First-principles data

Formula & Space group & System & Theory & Work function [eV] \\
\hline
Al-Cu compound Al$_2$Cu & Immm & (001) facet, 12.4 Å film & DFT (PBE) & 3.99 \\
B2 AlIr & Pm$\bar{3}$m & (110) facet, 14.8 Å film & DFT (PBE) & 4.90 \\